Calculations on the In2AlAs3(100) surface [No. 119] (slab thickness = 4.2 Å) with HSE06@PBE yield an ionization energy of 5.56 eV.
Calculations on a neutral V_Ti center (site 2 of 2) in BaSrTi2O6 (BST50) [No. 160] (30-atom supercell) with PBE yield a mean outward shift of the defect site's first shell of neighbours of 0.327 Å and a largest shift of a host atom of 0.407 Å.